Simulation summary

When CuCoMn4S8 (space group F-43m) is calculated with Boltzmann equation in r2SCAN (remark: without scattering by electrons or spins; metallic, and in good metals electrons carry most of the heat; the lattice part leaves out scattering by electrons, so may be too high), the max/min LTC anisotropy at room temperature (DFT-r2SCAN + BTE) is 1.00, the lowest principal lattice thermal conductivity at room temperature from the phonon Boltzmann equation with r2SCAN force constants is 9.13 W m⁻¹ K⁻¹ and the r2SCAN direction-averaged lattice thermal conductivity κ_L at room temperature is 9.1 W m⁻¹ K⁻¹.